1. Zr$_{2}$Si [P6$_{3}$/mmc, #194]: RPA@r2SCAN relative energy E$_{rel}$ (reference: I4/mcm structure) 200.4 meV/atom
2. ordered In$_{0.5}$Al$_{0.5}$S [I$\bar{4}$2d, #122]: RPA@r2SCAN relative energy E$_{rel}$ (reference: I4/mcm structure) 91.28 meV/atom
3. CoSi$_{2}$ [Pnnm, #58]: DFT (LDA) (remark: doubtful: it includes the strain energy of another functional's geometry) relative energy E$_{rel}$ (reference: I4/mcm structure) 165.9 meV/atom
4. SnZr$_{2}$ [P6$_{3}$/mmc, #194]: DFT-PBEsol relative energy E$_{rel}$ (reference: I4/mcm structure) -49.67 meV/atom